a-HfO2 (6.7 OH/nm²), reaction OH* + Hhfac → hfac* + H2O (Hhfac = hexafluoroacetylacetone (enol)), in-plane cell area 1.19 nm² / r2SCAN+rVV10 (remark: one patch of a glass that a learned potential made; other bonds change too) / length of the new Hf-O bond in the product: 2.36 Å
low-cristobalite SiO2(101) with 4.9 single silanol groups per square nanometre, reaction O-HfBr3* + H2O → O-HfBr2(OH)* + HBr (co-reactant's ligand exchange; following O-H* + HfBr4 → O-HfBr3* + HBr; the grafted Hf is bonded to one O and one OH of the surface), in-plane supercell area 1.63 nm² / r2SCAN+rVV10 / length of the new Hf-O bond in the product: 1.90 Å